Simulation summary

Task: estimate the r2SCAN+rVV10 result for polar orthorhombic HfO2 (space group 29) with cation-site Ba at 3.12% and compensating O vacancies on 1.56% of the O sublattice (on a (001) polar-phase template at 0% epitaxial strain, in its own energetically favored orientation, one Hf31BaO63 quasirandom configuration).
Answer: mean qB(Ba) 1.52 e, mean qB(Hf) 2.73 e and mean qB(O) -1.36 e